amorphous form of InGaZnO₄, O atom (bonded to 2 In, 1 Ga and 1 Zn; 3.11 Å from the defect) at an O vacancy holding one H (charge +1; as H on metal; the missing O was bonded to 1 Ga and 3 Zn; nearest metals Zn at 1.8 Å, Zn at 1.9 Å, Zn at 2.6 Å, Ga at 3.0 Å and In at 3.4 Å)
functional: r2SCAN
remark: not checked against measurements; a learned potential made the glass; without the cell's charged background, about 0.2 eV higher per unit of positive charge; with the core hole its sign may differ
initial-state O 1s binding-energy shift (relative to its element's mean in the defect-free film): -0.39 eV
initial-state O 1s binding-energy shift (relative to the same atom without the defect): -0.06 eV

the reaction CH3NC(CH2)NCH2* + O* → CH3NC(CH2)NCH* + OH* on Ru(10-11)
functional: harmonic transition-state theory on optB88-vdW//rev-vdW-DF2
remark: the same calculation in rev-vdW-DF2 missed its lab check on barriers
log10 of the forward rate constant in s⁻¹ (200 °C, per site at unit coverages): -1.3
log10 of the forward rate constant in s⁻¹ (300 °C, per site at unit coverages): 1.3
log10 of the forward rate constant in s⁻¹ (400 °C, per site at unit coverages): 3.1
log10 of the backward rate constant in s⁻¹ (300 °C, per site at unit coverages): 4.0

OH-terminated amorphous HfO₂ (6.7 OH nm⁻²), reaction Hf(NMe2)4 → HfC8H24N4(H)* (in which the surface's O-H bond parts, with what it took from the surface in brackets; Hf(NMe2)4 = tetrakis(dimethylamido)hafnium) at a full inhibitor layer of 3-hexyne (bound by hexyne + H* → C6H11*; 2.5 per nm²), less one molecule per cell,, lateral cell area: 1.19 nm²
functional: r²SCAN+rVV10
remark: an unconfirmed saddle; one patch of a glass that a learned potential made
reacting N-H distance at the transition state: 1.30 Å
reacting O-H distance at the transition state: 1.22 Å

the reaction SiHOC(CH3)(CHC(CH3)(O))* → acac* + SiH* on Mo(111), acac: acetylacetonate
functional: harmonic transition-state theory on r²SCAN+rVV10//rev-vdW-DF2
remark: the same calculation in rev-vdW-DF2 missed its lab check on barriers; the barrier may be far too high, as the path may not begin at the reactant's lowest pose; no saddle, as the path falls straight to the products
log10 of the forward rate constant in s⁻¹ (200 °C): 8.7
log10 of the forward rate constant in s⁻¹ (300 °C): 9.5
log10 of the forward rate constant in s⁻¹ (400 °C): 10.0
log10 of the backward rate constant in s⁻¹ (300 °C, per site at unit coverages): 3.2

α-cristobalite SiO₂(101) with 4.9 Q3 silanols (single Si-OH) per nm², reaction O-Mo(NtBu)2(NMe2)* + NH3 → O-Mo(NtBu)2(NH2)* + HNMe2 (co-reactant's ligand exchange; following O-H* + Mo(NtBu)2(NMe2)2 → O-Mo(NtBu)2(NMe2)* + HNMe2; the grafted Mo is bonded to one O of the surface), 1.63 nm² slab cell
functional: transition-state theory on rev-vdW-DF2//r²SCAN+rVV10
remark: r2SCAN+rVV10 missed its lab check on barriers; a higher saddle may lie on the way; a lower path may exist
log10 of the rate of crossing the barrier in s⁻¹ (from the gas at 1 Torr, per free site, 100 °C): -4.7
log10 of the rate of crossing the barrier in s⁻¹ (from the gas at 1 Torr, per free site, 200 °C): -3.3
log10 of the rate of crossing the barrier in s⁻¹ (from the gas at 1 Torr, per free site, 300 °C): -2.4
log10 of the rate of crossing the barrier in s⁻¹ (from the gas at 1 Torr, per free site, 400 °C): -1.7
log10 of the rate constant of crossing the barrier in s⁻¹ (from the adsorbed state, 100 °C): -2.0
log10 of the rate constant of crossing the barrier in s⁻¹ (from the adsorbed state, 200 °C): 0.9

clean (0001) facet of Co, tetrakis(dimethylamido)hafnium adsorbed on a full inhibitor layer of ethanol (bound by EtOH → C2H5O* + ½ H2; 5.4 per nm²), less one molecule per cell,, 1.47 nm² periodic slab, gas held at 10 Pa
functional: transition-state theory on r²SCAN+rVV10
remark: not checked against measurements; the reference layer relaxed to a lower form; with estimated vibrations
log10 of the equilibrium fractional coverage by the intact molecule, ignoring reactions (250 °C): -9.8

F atom loss from gaseous VO₂F to form VO₂
functional: CCSD(T)//ωB97X-D3(BJ)
remark: not checked against measurements; some of this molecule's thresholds have a large triples correction
bond dissociation energy at 0 K: 5.94 eV

the gas-phase oxidative addition RhCp(CO) + CH3CH2I → Rh(C2H5)CpI(CO)
functional: PBE0-D3(BJ)//ωB97X-D3(BJ)
remark: the same calculation in ωB97M-V missed its lab check on activation energies; backside and radical paths weren't searched
activation enthalpy at 298 K (from separated reactants, singlet path): -31.6 kJ/mol

clean (001) face of TiSi₂ in the C54 structure, surface Ti atom (bonded to H and 8 Si, and to B of the adsorbate; level with the adsorbate-free surface's top heavy atom) beside reacted B2H6 (rearranged), surface coverage 0.64 nm⁻²
functional: PBEsol ΔSCF on r²SCAN+rVV10 geometries
remark: its lab check passed, but had no case like this; the thin slab distorts; the surface is metastable, as it has a lower form; other products may be lower
core-level Ti 2p3/2 binding-energy shift (relative to the substrate's own line): 0.54 eV

beta-Ga2O3 [C2/m], vacancy of O next to a vacancy of O, on the O site with 3 Ga neighbours at a mean 1.91 Å and the O site with 3 Ga neighbours at a mean 1.87 Å, net spin 1 μB at charge +1 and 0 μB at charge 0, in a metastable form at charge 0
functional: HISS
remark: one charge is never the lowest (negative U); one vibration describes it poorly; the host also self-traps holes; such barriers missed their lab check, and real ones can be far lower
Marcus capture barrier (hole capture at charge 0): 1.00 eV

one N atom replacing one O atom in amorphous In-Ga-Zn oxide (In:Ga:Zn atomic ratio 4:2:3), O site, d(In–O) = 2.05, 2.10, 2.11 Å in the defect-free cell
functional: DD-PBE0
remark: a learned potential made the glass; not checked against measurements, and a related check on crystals missed; one site in one model
transition level below conduction band (+1/-1): 0.99 eV
transition level above valence band (+1/-1): 2.23 eV

Si(111), with one Cl on each top Si atom, etch step (*Si)3SiCl + HF(g) → (*Si)3SiF + HCl(g) (HF replacing Cl), 1.15 nm² cell
functional: rev-vdW-DF2//r²SCAN+rVV10
remark: r2SCAN+rVV10 missed its lab check on barriers; a higher saddle may lie on the way
activation barrier (from the adsorbed state): 1.32 eV
transition-state energy (relative to the separated reactants): 1.19 eV
reverse barrier (from the adsorbed products): 1.50 eV

reaction 3/4 WSi2(s) + WF6(g) → 7/4 W(s) + 3/2 SiF4(g)
functional: RPBE//rev-vdW-DF2
remark: this method missed its lab check, putting depositions too far uphill
electronic reaction energy: -3.77 eV
reaction free energy with each gas at 1 bar (200 °C): -4.10 eV
reaction free energy with each gas at 1 bar (300 °C): -4.17 eV
reaction free energy with each gas at 1 bar (400 °C): -4.24 eV

hexagonal vanadium disilicide [P6₂22], Ti-on-vanadium substitution (Ti_V)
functional: RPBE + defect scattering theory
remark: not checked against measurements; only the initial slope, as a whole at.% may add far less
residual resistivity in the dilute limit (averaged over directions): 18.6 μΩ cm per at.%

gas-phase DEA pathway of Se(SiH₃)₂ with Se(SiH₃)⁻ as the ionic fragment and SiH₃ as the neutral fragment
functional: CCSD(T)//ωB97X-D3(BJ)
remark: not checked against measurements
thermochemical threshold energy at 0 K: 0.58 eV

gaseous Sn(O)H⁻, singlet, anion of: hydridooxotin
functional: ωB97X-D3(BJ)
harmonic wavenumber (mode 1 of 3 in ascending order): 614 cm-1
harmonic wavenumber (mode 2 of 3 in ascending order): 764 cm-1
harmonic wavenumber (mode 3 of 3 in ascending order): 1372 cm-1

polar orthorhombic (Pca21) Hf0.5Zr0.5O2 with Ca on 3.12% of the cation sites and compensating vacancies on 1.56% of the O sites, clamped to the polar phase's (001) plane at +2% biaxial strain, in its own lowest orientation, one quasi-random Zr16Hf15CaO63 cell
functional: LDA
remark: not checked against measurements
energy relative to the polar Pca21 film: -14.0 meV per formula unit

gas-phase reaction MoO2(iPr-amd)2 → MoO(iPr-amd)2 + O, iPr-amd: N,N'-diisopropylacetamidinato
functional: PBE0-D3(BJ)
remark: not checked against measurements; the functionals disagree widely
bond dissociation enthalpy at 298 K: 507.6 kJ/mol
reaction entropy at 298 K and 1 bar: 143 J/(mol K)

gas-phase reaction BiH3 + NH3 → BiH2(NH2) + H2
functional: PBE0-D3(BJ)
remark: not checked against measurements; the barrier from the reactants' complex may be much higher
activation enthalpy at 298 K (one step, from separated reactants): 160.8 kJ/mol
activation entropy at 298 K and 1 bar (one step, from separated reactants): -130 J/(mol K)

orthorhombic dimolybdenum carbide [Pbcn], interstitial Al diffusion, cell edges ordered a < c < b
functional: optB86b-vdW on r²SCAN geometries
remark: not checked against measurements
migration barrier (along [001]): 1.00 eV
migration barrier (in all three dimensions): 1.74 eV
solution energy at the highest saddle (against bulk Al): 5.35 eV

Ir(111)-(2×2)-O (θ = 1/4, fcc sites), Si atom (bonded to 4 Cl) of intact adsorbed SiCl4, surface coverage 0.98 nm⁻²
functional: PBEsol ΔSCF on r²SCAN+rVV10 geometries
remark: not checked against measurements; at best metastable, as a reacted form is lower
core-level Si 2p3/2 binding-energy shift (relative to Si bonded to 4 Cl in gaseous SiCl4, after adding the adsorbate-free surface's work function): -1.29 eV

amorphous InGaZnO_x (In/Ga/Zn molar ratio 1/3/2), Ga atom (bonded to 4 O; 2.86 Å from the defect) at interstitial H (charge -1; as a hydroxyl; nearest metals Ga at 2.4 Å, Zn at 2.7 Å, Ga at 2.9 Å, In at 3.1 Å and In at 3.2 Å)
functional: r2SCAN
remark: such values missed their lab check; a learned potential made the glass; metals trap two of the electrons, and in HSE06 such forms are almost never as stable as charge +1; includes a lasting rearrangement of the glass
quadrupole coupling C_Q of ⁷¹Ga: -16.6 MHz
field-gradient asymmetry η: 0.61

amorphous Si₃N₄ surface with 4.3 NH₂ nm⁻² and 4.3 NH nm⁻², reaction [C2H3O2]* + MoF6 → F* + [C2H3O2]MoF5 at a full inhibitor layer of acetic acid (bound by AcOH + NH2* → C2H3O2* + NH3; 4.3 per nm²), less one molecule per cell,, 1.16 nm² periodic slab, gas held at 10 Pa
functional: transition-state theory on HSE06-D3(BJ)//r²SCAN+rVV10
remark: not checked against measurements; a higher saddle may lie on the way; an unconfirmed saddle; its edge-sharing tetrahedra may be unusually reactive; its electronic state is in doubt; one patch of a glass that a learned potential made; the by-product is still bonded; the slab has a lower form; with estimated vibrations
log10 of the net rate per site in s⁻¹, ignoring competing reactions (250 °C): -8.7
log10 of the net rate per site in s⁻¹, ignoring competing reactions (400 °C): -6.8
log10 of the net rate per site in s⁻¹, ignoring competing reactions (550 °C): -5.5

an isolated pair of neutral Zn and As atoms, lowest electronic state found, head-on collision, by centre-of-mass energy
functional: scalar-relativistic MP2
remark: not checked against measurements
distance of closest approach (at 1 eV): 1.993 Å
distance of closest approach (at 3 eV): 1.751 Å
distance of closest approach (at 10 eV): 1.505 Å
distance of closest approach (at 30 eV): 1.263 Å
distance of closest approach (at 100 eV): 1.004 Å
distance of closest approach (at 300 eV): 0.798 Å